Simulation summary

a-InZnO (In:Zn = 1:2), O atom (bonded to 2 In and 2 Zn; 3.48 Å from the defect) at an O vacancy (charge +2; the missing O was bonded to 1 In and 3 Zn; nearest metals Zn at 2.5 Å, In at 2.8 Å, Zn at 2.9 Å, Zn at 3.0 Å and Zn at 3.1 Å)
functional: LAK on r2SCAN geometries
remark: such values missed their lab check; a learned potential made the glass
¹⁷O C_Q: -2.68 MHz

aqueous cleavage of the Sn-O bond of Sn(OH)3-OIn(OH)2(H2O) (a cluster model of an oxide of In, Ga, Zn or Sn, such as IGZO or ITO) by H2O2 (keeping its O-O bond), 3 extra explicit H2O, [etchant] = 1 M, incoming ligand coordinates to the metal first
functional: ωB97M-V/SMD//B3LYP-D4
remark: this method missed its lab check; the metal has fewer neighbors than in many solids, so may react far more easily than its film; the metal may hold too few waters; ωB97M-V's barriers on metals are below measured ones; forms with a further bridge, which can be much lower, were left out
Gibbs free energy barrier at 25 °C (largest rise from the reactants or any preceding minimum): 53.8 kJ mol⁻¹
log10(k_Eyring/s⁻¹) per bond at 25 °C with 1 mol/L etchant: 3.4

Si(111), with one OH on each top Si atom, ordered monolayer of the aminosilane C14H16F17NSi (O-H* + R-SiMe2(NMe2) → O-SiMe2R* + HNMe2, R = 1H,1H,2H,2H-perfluorodecyl), 3.13 molecules per square nanometre, with 2 in the computational cell
functional: BEEF-vdW on rev-vdW-DF2 geometries
remark: this kind of calculation missed its lab check; such changes were mostly too negative
work function shift relative to the uncoated surface, from the vacuum potential step in the absence of band bending: 0.72 eV

Ge dangling bond (backed by two Si and one Ge) with Sb in place of the Ge near the interface of SiO2 on relaxed Si0.5Ge0.5(001), d_int = 0.9 Å (in Si₀.₅Ge₀.₅, from interface #1)
functional: DFT-HSE06
remark: one site in one model; not checked against measurements
passivation reaction energy (negative if exothermic) exchanging atoms with rhombohedral Sb and Ge (Fermi level at mid-gap of Si0.5Ge0.5): -0.77 eV

aqueous cleavage of the Si-O bond of Si(OH)3-OAs(OH)2 (a cluster model of arsenic-doped oxide) by HF with H3PO4, 3 additional explicit water molecules, 1 M preassociated etchant, associative pathway
functional: ωB97M-V/C-PCM//B3LYP-D4
remark: this method missed its lab check
Gibbs free energy barrier at 25 °C (largest rise from the reactants or any preceding minimum): 53.9 kJ mol⁻¹
common logarithm of the transition-state theory (TST) rate per bond per second with 1 molar pre-associated etchant at 25 °C: 3.4

gaseous AlEtCl, name: chloro(ethyl)aluminium
functional: binary-encounter-Bethe (BEB) theory on G0W0 levels//ωB97X-D3(BJ)
remark: not checked against measurements
Maxwellian EII rate coefficient at kT_e = 2 eV: 5.3e-16 m³/s
Maxwellian EII rate coefficient at kT_e = 3 eV: 3.7e-15 m³/s
Maxwellian EII rate coefficient at kT_e = 5 eV: 2.1e-14 m³/s
Maxwellian EII rate coefficient at kT_e = 10 eV: 1e-13 m³/s

hexagonal Ru in P6₃/mmc, no. 194, self-supporting film (orientation (11-20), thickness 0.68 nm), thickness: 5 atomic layers, adsorbate: O (ordered, top side only), coverage: 5 atoms/nm²
functional: PBEsol on rescaled r2SCAN geometries
remark: this method missed its lab check on elements' work functions
work function Φ averaged over both faces: 4.68 eV

cubic BN in F-43m, no. 216, Be_B-Be_B pair, charge -1, spin 1/2, about C2v symmetry, nucleus: B with 4 N at 1.49 to 1.58 Å, 1.49 Å from the atom with the most spin, mean of 2 alike
functional: r2SCAN on HSE06 geometries
remark: in a test radical the isotropic part was over 25% off the all-electron value
isotropic component of the boron-11 hyperfine interaction: -15.7 MHz
b(¹¹B) (A∥ = a + 2b): 1.23 MHz

clean (001) surface of germanium with 2×1 periodicity, reaction InCH3(g) → InCH3* (adsorption of a growth species), slab model with a 2.56 nm² lateral cell
functional: r2SCAN+rVV10
remark: not checked against measurements
E_ads (negative for exothermic adsorption): -2.10 eV

4H-SiC, Sc_Si-Mg_Si pair, 4H polytype, charge -1, Cs symmetry, local vibrational mode: the highest of 3, mostly of atoms other than the defect's Mg, in a phonon gap
functional: HSE06 at r2SCAN's lattice
remark: its lab check passed, but had no case like this; the ground state's spin is unsure
harmonic wavenumber ν̃: 714 cm^-1

amorphous InGaZnO_x (In/Ga/Zn molar ratio 3/1/1), O atom (neighbours Ga at 2.09 Å (which has 5 O), In at 2.18 Å (5 O), In at 2.18 Å (6 O), Zn at 2.29 Å (4 O), In at 2.29 Å (6 O)), quenched structure 7, no defects, broadening of 1 eV, energy axis shifted so the ZnO peak matches experiment
functional: LAK with a full core hole on r2SCAN geometries
remark: such values missed their lab check; a learned potential made the glass
O K-edge absorption threshold (taken at a cross-section of 0.25 Mb): 532.09 eV
absorption-weighted mean photon energy ⟨E⟩ at the O K edge from 528 to 548 eV: 538.55 eV
photon energy of the 1st of 4 absorption maxima at the oxygen K edge: 534.5 eV
energy position of oxygen K-edge XANES peak 2 of 4: 537.8 eV
O K-edge XANES peak position (peak 3 of 4): 540.2 eV
location of the 4th of 4 maxima in the O K-edge absorption cross-section: 544.2 eV

gaseous WSCl4, name: tetrachlorosulfidotungsten
functional: binary-encounter-Bethe (BEB) theory on G0W0 levels//ωB97X-D3(BJ)
remark: not checked against measurements
total EI cross section (12 eV): 0.471 Å²
total EI cross section (15 eV): 3.36 Å²
total EI cross section (20 eV): 9.02 Å²
total EI cross section (30 eV): 16.1 Å²
total EI cross section (50 eV): 21.4 Å²
total EI cross section (70 eV): 22.1 Å²